Simulation summary

| Compound | Symmetry | System | Theory | Remark | Result |
|---|---|---|---|---|---|
| MoP | P-6m2 | free-standing 2.05 nm diameter [0001] nanowire, 73 atoms per repeat, as Mo37P36, 300 K, current along the wire, by projection on atomic spheres | r2SCAN | magnetic here, unlike the bulk, perhaps spuriously; functionals differ widely on its moments; its moments gain little, and may vanish with more k-points | share of the ballistic conductance (on the undercoordinated atoms) 39.0 % |
| NbP | I41md | free-standing 0.67 nm thick (100) film, 4 atomic layers, with 2.6 Cl atoms/nm² adsorbed in an ordered layer on the top face, 300 K, current along [010], by projection on atomic spheres | r2SCAN | - | share of the ballistic conductance (on the adsorbed Cl) 0.8 %; share of the ballistic conductance (layer 1 from the top, Nb/P) 25.5 %; share of the ballistic conductance (layer 2 from the top, Nb/P) 17.8 %; share of the ballistic conductance (layer 3 from the top, Nb/P) 21.5 %; share of the ballistic conductance (layer 4 from the top, Nb/P) 34.5 % |
| TiSi | Pnma | isolated 1.95 nm thick (100) slab, conduction along [010] at 300 K, partitioned by atomic-sphere projection weights, slab of 24 atomic layers cleaved to leave Ti 0.86 Å above the underlying Si plane on each face | r2SCAN | very sensitive to the Fermi level | share of the ballistic conductance (layer 1 from the top, Ti) 12.5 %; share of the ballistic conductance (layer 2 from the top, Si) 0.6 %; share of the ballistic conductance (layer 3 from the top, Si) 0.5 %; share of the ballistic conductance (layer 4 from the top, Ti) 7.5 %; share of the ballistic conductance (layer 5 from the top, Ti) 7.2 %; share of the ballistic conductance (layer 6 from the top, Si) 0.3 % |
| PtAl2 | Fm-3m | free-standing wire, 1.05 nm across and running along [110],, 21 atoms/cell, cell formula Al14Pt7, 300 K, I ∥ wire axis, site-projected within atomic spheres | r2SCAN | partly reconstructed from the ideal cut | share of the ballistic conductance (on the undercoordinated atoms) 87.0 % |
| Al3Ti | I4/mmm | free-standing 2.97 nm thick (112) film, D022 structure, 13 atomic layers, 300 K, current along [11-1], by projection on atomic spheres | r2SCAN | magnetic here, unlike the bulk, perhaps spuriously; functionals differ widely on its moments | share of the ballistic conductance (layer 7 from the top, Al/Ti) 7.4 %; share of the ballistic conductance (layer 8 from the top, Al/Ti) 7.7 %; share of the ballistic conductance (layer 9 from the top, Al/Ti) 7.6 %; share of the ballistic conductance (layer 10 from the top, Al/Ti) 7.0 %; share of the ballistic conductance (layer 11 from the top, Al/Ti) 6.8 %; share of the ballistic conductance (layer 12 from the top, Al/Ti) 7.1 % |
| OsSi | Pm-3m | free-standing 0.94 nm diameter [100] nanowire, 16 atoms per repeat, as Os8Si8, 300 K, current along the wire, by projection on atomic spheres | r2SCAN | magnetic here, unlike the bulk, perhaps spuriously; functionals differ widely on its moments; its moments gain little, and may vanish with more k-points | share of the ballistic conductance (on the undercoordinated atoms) 80.0 % |
| VSi2 | P6_222 | isolated 1.13 nm thick (10-10) slab, [1-210] transport at 300 K, 17-atomic-layer slab with two Si-terminated surfaces, each cleaved 0.64 Å above the underlying Si layer, from projections onto atom-centered spheres | r2SCAN | magnetic here, unlike the bulk, perhaps spuriously; functionals differ widely on its moments | share of the ballistic conductance (layer 7 from the top, Si) 0.6 %; share of the ballistic conductance (layer 8 from the top, Si) 0.5 %; share of the ballistic conductance (layer 9 from the top, V) 22.1 %; share of the ballistic conductance (layer 10 from the top, Si) 0.4 %; share of the ballistic conductance (layer 11 from the top, Si) 0.7 %; share of the ballistic conductance (layer 12 from the top, V) 8.8 % |
| Al3Zr | I4/mmm | free-standing 0.94 nm diameter [100] nanowire, D023 structure, 16 atoms per repeat, as Al12Zr4, 300 K, current along the wire, by projection on atomic spheres | r2SCAN | magnetic here, unlike the bulk, perhaps spuriously; its moments gain little, and may vanish with more k-points | share of the ballistic conductance (on the undercoordinated atoms) 99.0 % |
| PdSi | Pnma | free-standing wire, 1.36 nm across and running along [010],, 34 atoms/cell, cell formula Pd17Si17, 300 K, I ∥ wire axis, site-projected within atomic spheres | r2SCAN | - | share of the ballistic conductance (on the undercoordinated atoms) 65.0 % |
| Al3Ir | P6_3/mmc | isolated 1.93 nm thick (0001) slab, 15-atomic-layer slab, both surfaces Al-terminated and cut 1.32 Å above the next Al/Ir layer, T = 300 K, transport along [11-20], projected onto atomic spheres | r2SCAN | magnetic here, unlike the bulk, perhaps spuriously | share of the ballistic conductance (layer 1 from the top, Al) 5.1 %; share of the ballistic conductance (layer 2 from the top, Al/Ir) 22.2 %; share of the ballistic conductance (layer 3 from the top, Al) 1.9 %; share of the ballistic conductance (layer 4 from the top, Al) 1.1 %; share of the ballistic conductance (layer 5 from the top, Al/Ir) 12.0 %; share of the ballistic conductance (layer 6 from the top, Al) 0.9 % |
| Cu | Fm-3m | isolated 1.07 nm thick (100) slab, slab of 6 atomic layers, ordered Cl adlayer (7.8 atoms/nm²) on the top surface, 300 K, transport along [011], projected onto atomic spheres | r2SCAN | - | share of the ballistic conductance (on the adsorbed Cl) 2.0 %; share of the ballistic conductance (layer 1 from the top) 12.8 %; share of the ballistic conductance (layer 2 from the top) 16.0 %; share of the ballistic conductance (layer 3 from the top) 19.4 %; share of the ballistic conductance (layer 4 from the top) 17.4 %; share of the ballistic conductance (layer 5 from the top) 16.8 % |
| Al2Sc | Fd-3m | isolated 0.69 nm thick (100) slab, 7 atomic planes, Al termination top and bottom, 300 K, I ∥ the less conductive in-plane <110> axis, sphere-projected | r2SCAN | the relaxation wasn't fully converged; magnetic here, unlike the bulk, perhaps spuriously; functionals differ widely on its moments | share of the ballistic conductance (layer 7 from the top, Al) 6.9 % |
| Pt2Si | I4/mmm | isolated 1.32 nm thick (101) slab, conduction along [010] at 300 K, partitioned by atomic-sphere projection weights, slab of 12 atomic layers cleaved to leave Pt 0.82 Å above the underlying Si plane on each face | r2SCAN | - | share of the ballistic conductance (layer 1 from the top, Pt) 12.7 %; share of the ballistic conductance (layer 2 from the top, Si) 2.1 %; share of the ballistic conductance (layer 3 from the top, Pt) 11.2 %; share of the ballistic conductance (layer 4 from the top, Pt) 10.7 %; share of the ballistic conductance (layer 5 from the top, Si) 2.1 %; share of the ballistic conductance (layer 6 from the top, Pt) 11.1 % |